{"formula": "Hf5Ta2C7", "sg": "C2/m, #12", "case": "V_C (q = 0) (site 4 of 4), 42-atom supercell, referenced to the pure elements", "xc": "r2SCAN meta-GGA", "formation energy [eV]": 1.49}
{"formula": "ZnAl2SnO6", "sg": "R3, #146", "case": "V_O (q = 0) (site 1 of 2), 40-atom supercell, referenced to the pure elements", "xc": "r²SCAN+D3(BJ)-ATM", "formation energy [eV]": 5.88}
{"formula": "Ti2Ru2NiAl", "sg": "P3m1, #156", "case": "V_Al (q = 0), 36-atom supercell, referenced to the pure elements", "xc": "GGA-PBEsol", "formation energy [eV]": 3.25}
{"formula": "Y3Sc2InN6", "sg": "P2/m, #10", "case": "Sc_Y (q = 0) (site 2 of 2), 24-atom supercell, referenced to the pure elements", "xc": "GGA-PBEsol", "formation energy [eV]": -0.44}
{"formula": "Cd7ZnS5Se3", "sg": "P3m1, #156", "case": "S_Se (q = 0) (site 3 of 3), 48-atom supercell, referenced to the pure elements", "xc": "PET-OMat-S (machine-learned potential)", "formation energy [eV]": -0.15}
{"formula": "LaIr2GaGe", "sg": "P4/nmm, #129", "case": "Ga_i (q = 0), 30-atom supercell, referenced to the pure elements", "xc": "PET-OMAD-S (machine-learned potential)", "formation energy [eV]": 1.94}
{"formula": "Ta2WRu", "sg": "Fm-3m", "case": "neutral W vacancy, 32-atom cell, from the pure elements", "xc": "N12", "formation energy [eV]": 2.02}
{"formula": "Hf2VZn", "sg": "P4/mmm, #123", "case": "Zn_V (q = 0), 32-atom supercell, referenced to the pure elements", "xc": "r2SCAN meta-GGA", "remark": "doubtful: the cells may be in different spin or electronic states, so their differences needn't come from the stated change", "formation energy [eV]": -3.09}
{"formula": "Ga2AlP3", "sg": "Pm, #6", "case": "V_Al (q = 0) (site 1 of 2), 24-atom supercell, referenced to the pure elements", "xc": "HSE06 hybrid DFT", "remark": "doubtful: it includes the strain energy of another functional's geometry", "formation energy [eV]": 5.61}
{"formula": "RhAl6Ge2", "sg": "P31m", "case": "neutral Ge vacancy, 54-atom cell, from the pure elements", "xc": "r2SCAN meta-GGA", "remark": "doubtful", "formation energy [eV]": 1.13}
{"formula": "ZrNbCo4", "sg": "F-43m, #216", "case": "Zr_Co (q = 0), 24-atom supercell, referenced to the pure elements", "xc": "HSE06 hybrid DFT", "remark": "doubtful: it includes the strain energy of another functional's geometry", "formation energy [eV]": 0.98}
{"formula": "YRhGa", "sg": "Pnma", "case": "neutral Ga-on-Rh antisite, 24-atom cell, from the pure elements", "xc": "PET-MAD-S 1.6 (machine-learned potential)", "formation energy [eV]": 0.68}
{"formula": "Sr4RuFeO8", "sg": "Cmmm, #65", "case": "V_O (q = 0) (next to 1 Ru), 28-atom supercell, referenced to the pure elements", "xc": "r2SCAN meta-GGA", "formation energy [eV]": 4.45}
{"formula": "Sr2Au7Zn", "sg": "P-4m2, #115", "case": "V_Au (q = 0) (site 4 of 5), 30-atom supercell, referenced to the pure elements", "xc": "optB88-vdW", "remark": "doubtful: it includes the strain energy of another functional's geometry", "formation energy [eV]": 0.48}
{"formula": "DyIr2Si2", "sg": "I4/mmm, #139", "case": "V_Ir (q = 0), 25-atom supercell, referenced to the pure elements", "xc": "MACE-MPA-0 (machine-learned potential)", "formation energy [eV]": 2.33}
{"formula": "InGaF6", "sg": "P-31c", "case": "neutral H interstitial, 48-atom cell, from the pure elements", "xc": "DFT-LDA", "remark": "doubtful: it includes the strain energy of another functional's geometry", "formation energy [eV]": 0.44}
{"formula": "Ta3NbCo12", "sg": "P-6m2", "case": "neutral Ta vacancy (site 1 of 2), 48-atom cell, from the pure elements", "xc": "GGA-PBEsol", "remark": "doubtful: the cells may be in different spin or electronic states, so their differences needn't come from the stated change", "formation energy [eV]": 5.28}
{"formula": "rhodium triphosphide (RhP3)", "sg": "Im-3, #204", "case": "Ar_i (q = 0), supercell size: 32 atoms, chemical potential limit: Rh-rich", "xc": "MACE-MPA-0 (machine-learned potential)", "formation energy [eV]": 1.04}
{"formula": "Ti8Ru3Pd", "sg": "P4/mmm, #123", "case": "V_Pd (q = 0), 48-atom supercell, referenced to the pure elements", "xc": "GGA-PBEsol", "formation energy [eV]": 2.54}
{"formula": "Ti6TaAlC4", "sg": "P-6m2, #187", "case": "V_C (q = 0) (site 2 of 2), 48-atom supercell, referenced to the pure elements", "xc": "PET-OMAD-S (machine-learned potential)", "formation energy [eV]": 2.06}
{"formula": "MgCu5", "sg": "P6/mmm, #191", "case": "V_Cu (q = 0) (8-fold site), supercell size: 36 atoms, chemical potential limit: Cu-rich", "xc": "GGA-PBEsol", "formation energy [eV]": 1.03}
{"formula": "lithium metagallate (LiGaO2)", "sg": "I-42d, #122", "case": "V_Li (q = 0), 32-atom supercell, referenced to the pure elements", "xc": "vdW-DF", "remark": "doubtful: it includes the strain energy of another functional's geometry", "formation energy [eV]": 5.34}
{"formula": "Ti4SbN2S", "sg": "P-6m2, #187", "case": "V_N (q = 0), 32-atom supercell, referenced to the pure elements", "xc": "r2SCAN meta-GGA", "formation energy [eV]": 4.26}
{"formula": "ordered HfSe1.5Te0.5", "sg": "C2/m, #12", "case": "V_Se (q = 0) (site 2 of 3), 24-atom supercell, referenced to the pure elements", "xc": "MACE-MPA-0 (machine-learned potential)", "remark": "doubtful: it includes the strain energy of another functional's geometry", "formation energy [eV]": 3.37}